Simulation summary

rev-vdW-DF2 gives At2 Cl1 Lu1 (R3m) an atomic volume of 34.8 Å³ per atom.
DSH predicts that Br1 P1 Pb1 Sr1 (R3m) (fixed BaSrPBr cell) has a calculated smallest direct gap of 2.100 eV.